{"compound": "tetragonal MoPd3Pt12", "space_group": "#123", "method": "r2SCAN", "zz component of the Mo electric-field-gradient tensor in its principal axis system [×10²¹ V/m²]": 0.41, "magnitude of CQ(Mo) [MHz]": 0.219, "frequency of the uppermost Mo NQR line [MHz]": 0.066}
{"compound": "monoclinic lithium propanoate", "space_group": "#14", "system": "p-type conduction", "method": "HSE06 + spin-orbit coupling", "remark": "The holes are so heavy that they may hop rather than move in bands, which the calculation assumes", "maximum PF/τ at 300 K [×10¹⁰ W/(m K² s)]": 5.2, "maximum PF/τ at 600 K [×10¹⁰ W/(m K² s)]": 5.8, "maximum PF/τ at 900 K [×10¹⁰ W/(m K² s)]": 6.2}